Computed values

Crystal & Symmetry & Case & Functional & Remark & Result \\
\hline
MgNi6As4 & P-6m2 & - & PET-OMat-S (machine-learned potential) & - & E_form -0.30 eV per atom \\
NbMoHf & P3m1 & - & PBEsol & - & atomic volume 17.8 Å³ per atom \\
Mn2Zr2CGe2 & I4/mmm & - & HSE06 & - & calculated band-gap energy 0.00 eV \\
α-sodium carbonate & - & (0001) plane strained biaxially by -0.5% & LDA & - & strain energy 0.272 meV/atom; avg. in-plane stress (+ = tension) -0.766 GPa \\
SnReS3Se & C2/m & - & SG4 & - & density of electronic states g(E) within roughly 0.4 eV on either side of the Fermi level 0.256 states/eV per atom \\
Hf3Ge2 & P4/mbm & (001) plane strained biaxially by -1.2% & HSEsol+SOC & - & density of electronic states g(E) within roughly 0.2 eV on either side of the Fermi level 0.475 states/eV per atom \\
Ga2S2Te & I41md & (110) plane strained biaxially by -2% & SevenNet-0 (machine-learned potential) & - & atomic volume 26.5 Å³ per atom \\
Al10GaInN10As2 & P1 & [100] axis strained uniaxially by +1% & PBEsol & - & atomic volume 12.6 Å³ per atom \\
HfTiVTe6 & P3m1 & +1.6% biaxial strain in the (0001) plane & HSE06+D3(BJ) & - & maximum atom-resolved spin moment 1.958 Bohr magnetons \\
SiH3BrClF & Pnma & - & HSE06+D3(BJ) & - & E_form -0.61 eV per atom \\
Sn2S3Se & P-1 & (001) plane strained biaxially by -3.6% & rev-vdW-DF2 & doubtful: the gap is so narrow that the bands may be inverted & electron effective mass 0.33 m0 \\
Ga4NP2As & Pmm2 & - & GFN1-xTB (tight binding) & - & atomic volume 20.2 Å³ per atom \\
PtSrCl6 & R-3m & - & mTASK & - & direction-averaged hole mass mh (harmonic mean) 3.195 m0 \\
Al3CuIr4 & Pmmm & - & WC & - & density of electronic states g(E) within roughly 0.2 eV on either side of the Fermi level 0.382 states/eV per atom \\
Ga2Mn5Ge & I-4m2 & (001) in-plane biaxial strain of +2%, no out-of-plane cell relaxation & PBEsol & not the ground state & nearest-neighbor distance averaged over all atoms 2.559 Å; shortest Mn–neighbor distance in the first coordination shell 2.558 Å; d_max from Mn to its first coordination shell 2.679 Å \\
CdAl2GeO6 & P-3m1 & on the lattice of ZnAl2GeO6 & HSE06+D3(BJ) & - & calculated band-gap energy 0.78 eV \\
Mn2WGe & P4/mmm & - & SevenNet-0 (machine-learned potential) & doubtful: it relaxed to a cell whose proportions differ from the given one's by over 8% & atomic volume 13.2 Å³ per atom \\
GeI3 & R-3 & (10-10) plane strained biaxially by -3% & HSE06+D3 & - & atomic volume 44.5 Å³ per atom \\
ScLa5P6 & C2/m & - & r2SCAN & - & E_form -1.75 eV per atom \\
CdPb4S4Se & R3m & - & MACE-MPA-0 (machine-learned potential) & without LO-TO splitting & highest phonon wavenumber at q = 0 (without LO–TO splitting) 256 cm⁻¹ \\
WK4O5 & I4 & (110) plane strained biaxially by -1% & HSE06 & - & electron effective mass 0.71 m0 \\
AuSbSe & C2/m & - & PET-OMAD-S (machine-learned potential) & without LO-TO splitting & highest phonon wavenumber at q = 0 (without LO–TO splitting) 186 cm⁻¹ \\
GaY2CdO & P4/mmm & - & MACE-MPA-0 (machine-learned potential) & - & elastic constant C44 27.38 GPa; isotropic Poisson ratio (VRH) 0.294; polycrystalline longitudinal elastic wave velocity vl 4.459 km/s; polycrystalline shear wave velocity 2.410 km/s; Debye temperature ΘD from the average sound velocity 293.6 K \\
Ga4TeS3 & C2/m & P1-ordered, unlike-pair fraction 44% & SevenNet-0+D3(BJ) (machine-learned potential) & - & total-energy difference E − E(ordered Cm) -12.47 meV/atom \\
CoPtPdNi5 & P4/mmm & - & PBEsol+SOC & - & net spin moment 0.69 μB/atom \\
V2Ta2C3 & R3m & - & r2SCAN & - & E_form -0.57 eV per atom \\
Nb2CrHfC4 & C2/m & (001)-layered antiferromagnetic order & PBEsol & - & net spin moment 0.00 μB/atom \\
Ga5InAg & P4/mmm & - & PBEsol & - & density of electronic states g(E) within roughly 0.2 eV on either side of the Fermi level 0.375 states/eV per atom \\
MnAl & Pm-3m & spins tetrahedral & HISS & - & net spin moment 0.00 μB/atom \\
Al6AgCoRu2 & Amm2 & under 10 GPa pressure & HSE06 & - & calculated band-gap energy 0.00 eV \\
In8AlGaP6As4 & C2 & - & r2SCAN & - & direction-averaged hole mass mh (harmonic mean) 0.152 m0 \\
C4H6O2 & Fdd2 & under 4 GPa pressure & HSEsol & - & calculated minimum direct energy gap 6.213 eV \\